{"formula": "fully strained (unrelaxed in-plane) epitaxial Zn layer on W(100)", "case": "coverage of 1 monolayer", "xc": "r2SCAN+rVV10", "remark": "the slab's magnetism may be an artefact", "workfunction [eV]": 4.35, "nearest-neighbor distance from the first layer to substrate W [Å]": 2.66, "Bader partial charge per atom in the first layer [e]": -0.11, "top-layer spin magnetic moment per atom (Hirshfeld, absolute value) [μB]": 0.00}
{"formula": "initially bare Ir(100), after adsorbing 13.6 H per nm²", "case": "1.18 nm² cell", "xc": "rev-vdW-DF2//r2SCAN+rVV10", "remark": "r2SCAN+rVV10 missed its lab check on level shifts", "surface work function [eV]": 5.65, "work function change upon surface modification [eV]": -0.16}
{"formula": "fully strained (unrelaxed in-plane) epitaxial Pt layer on Ir(111)", "case": "coverage of 1 monolayer", "xc": "r2SCAN+rVV10", "workfunction [eV]": 5.68, "nearest-neighbor distance from the first layer to substrate Ir [Å]": 2.78, "Bader partial charge per atom in the first layer [e]": -0.10, "top-layer spin magnetic moment per atom (Hirshfeld, absolute value) [μB]": 0.00, "surface-layer d-band centre with respect to the Fermi level [eV]": -2.75}
{"formula": "RhSi", "sg": "P213", "case": "freestanding [111]-oriented nanowire, 1.04 nm in diameter,, modeled as a periodic Rh27Si27 cell of 54 atoms", "xc": "RPBE on rescaled r2SCAN geometries", "remark": "this method missed its lab check on elements' work functions; partly reconstructed from the ideal cut", "WF [eV]": 4.64}
{"formula": "Cu", "sg": "Fm-3m", "case": "freestanding (100) thin film (t = 0.72 nm), 4-atomic-layer slab, ordered O adsorption on the top side at a coverage of 7.8 × 10¹⁴ atoms/cm²", "xc": "r²SCAN", "remark": "this method missed its lab check on elements' work functions", "(Φ_top + Φ_bottom)/2 [eV]": 4.71}
{"formula": "initially clean Ru(10-10) after adsorption of 2.2 O atoms per nm²", "case": "0.92 nm² supercell", "xc": "r2SCAN+rVV10", "remark": "r2SCAN+rVV10's magnetism here may be an artefact; this method missed its lab check on level shifts", "surface work function [eV]": 5.14, "work function change upon surface modification [eV]": 0.28}
{"formula": "CH adlayer on the Si-terminated TiSi(210) surface (b < c < a)", "case": "supercell area of 0.97 nm²", "xc": "rev-vdW-DF2", "work function Φ at 8.2 nm⁻² [eV]": 4.14, "Δq_Bader per adsorbate (mean, negative for electron gain) at 8.2 nm⁻² [e]": -1.43, "work function Φ at 10.3 nm⁻² [eV]": 4.18, "Δq_Bader per adsorbate (mean, negative for electron gain) at 10.3 nm⁻² [e]": -1.57, "work function Φ at 12.3 nm⁻² [eV]": 4.06, "Δq_Bader per adsorbate (mean, negative for electron gain) at 12.3 nm⁻² [e]": -1.62}
{"formula": "initially bare Al(110), after adsorbing 2.2 F per nm²", "case": "0.90 nm² cell", "xc": "r2SCAN+rVV10", "remark": "this method missed its lab check on level shifts", "surface work function [eV]": 5.18, "work function change upon surface modification [eV]": 1.00}
{"formula": "adlayer of dmap on Ni(111)", "case": "1.32 nm² cell, dmap: 1-dimethylamino-2-propoxide", "xc": "rev-vdW-DF2", "work function Φ at 3.0 nm⁻² [eV]": 3.23, "Δq_Bader per adsorbate (mean, negative for electron gain) at 3.0 nm⁻² [e]": -0.53, "work function Φ at 3.8 nm⁻² [eV]": 3.23, "Δq_Bader per adsorbate (mean, negative for electron gain) at 3.8 nm⁻² [e]": -0.54}
{"formula": "fully strained (unrelaxed in-plane) epitaxial Cu layer on Ir(110)", "case": "film thickness of 2 monolayers", "xc": "r2SCAN+rVV10", "workfunction [eV]": 4.11, "nearest-neighbor distance from the first layer to substrate Ir [Å]": 2.66, "Bader partial charge per atom in the first layer [e]": 0.16, "top-layer spin magnetic moment per atom (Hirshfeld, absolute value) [μB]": 0.00, "surface-layer d-band centre with respect to the Fermi level [eV]": -2.33}
{"formula": "adlayer of TaCp on Si-terminated TaSi2(10-12)", "case": "supercell area of 1.53 nm²", "xc": "rev-vdW-DF2", "remark": "the surface itself rearranges; a forced packing, past saturation", "work function Φ at 4.6 nm⁻² [eV]": 3.57, "Δq_Bader per adsorbate (mean, negative for electron gain) at 4.6 nm⁻² [e]": 0.41, "work function Φ at 5.2 nm⁻² [eV]": 3.28, "Δq_Bader per adsorbate (mean, negative for electron gain) at 5.2 nm⁻² [e]": 0.37}
{"formula": "initially clean Pd(111) after adsorption of 1.3 H atoms per nm²", "case": "0.79 nm² supercell", "xc": "RPBE//r2SCAN+rVV10", "remark": "its electronic state is in doubt; r2SCAN+rVV10 missed its lab check on level shifts; r2SCAN+rVV10's magnetism here may be an artefact", "surface work function [eV]": 5.05, "work function change upon surface modification [eV]": 0.03}